Calculations on Sr2AcYO4I2 (space group Amm2, No. 38) with PBEsol (remark: doubtful: the cell and its end members may not have kept one structure) yield an enthalpy of mixing ΔH_mix from the I4mm end members SrAcO2I and SrYO2I of -2.691 meV atom⁻¹.